Computed values

1. Cu4TiTeS3 in Cm: GGA-PBEsol total (electronic + ionic) dielectric constant 12.2